First-principles data

At the r2SCAN+rVV10 level, a free-standing (101) film of 8 cation layers cut from polar orthorhombic (Pca21) ZrO2 (polar axis c, at -3% biaxial strain, with 1 × (OH⁻ added on the positive face and H⁺ added on the negative face) per 35 Å² cell) (remark: not checked against measurements; rough, as the bare film leaves this phase) shows an energy change from the bare film (per pair of charges put on the faces, taking up H2O, negative if favorable) of -2.950 eV.
At the PBEsol on r2SCAN+rVV10 geometries level, a slab model of the tetragonal Hf0.5Zr0.5O2 (100) surface (P42/nmc, free-standing, 8 cation layers) (indices based on a 3.6 × 3.6 × 5.2 Å unit cell, alternating Hf/Zr layers, 3 NH substituted for O per 37 Å² on each side) (remark: not checked against measurements; it may have no barrier to the lower form; rough, as the bare film leaves this phase; only metastable) shows an energy change from the bare film (per O replaced by NH, taking up NH3 and giving off H2O, negative if favorable) of 1.054 eV.
At the r2SCAN on r2SCAN+rVV10 geometries level, a polar o-phase (Pca21) HfO2 (001) film with 6 layers of metal ions and vacuum on both sides (c as the polar axis, uptake of 1 H2O per surface plus transfer of 1 H⁺ from the positive to the negative surface, cell area 26 Å²) (remark: not checked against measurements; rough, as the bare film leaves this phase) shows an energy change from the bare film (per cell, taking up H2O, negative if favorable) of -2.647 eV.